First-principles data

crystal; symmetry; functional; calculated E_g [eV]
C6H13Cl2NO2PtS; P-1; r2SCAN+rVV10; 3.5
Ba3Ce2(CO3)5F2; C2/m; HSE06; 4.7
triclinic CaSi2O5; -; HSE06; 6.9
triclinic CsHP2O6; P-1, #2; r²SCAN; 6.1
monoclinic AgRu(PO4)2; C2/m, #12; HSE06; 0.3
Sr3MgPtO6; R-3c; GW (G₀W₀@r2SCAN); 5.1
orthorhombic YCoIr; Imma, #74; r²SCAN; 0.0
tetragonal SrGd2PdO5; P4/mbm, #127; r²SCAN; 2.6
rhombohedral MgRh2RuO6; R3, #146; HSE06; 1.6
C2H6AlF4N5; Fdd2; HSE06; 5.7
orthorhombic tantalum disulfide; Fmm2, #42; HSE06; 0.0
triclinic C8H6ClF3N2O4; P-1, #2; HSE06; 4.2
Tl3Ni2CoF9; P-3m1; HSE06; 4.5
cubic CrMnAs; F-43m, #216; HSE06; 0.0
Zr2ON2; P1; r²SCAN; 2.2
RbLiWS4; P21/m; HSE06; 2.4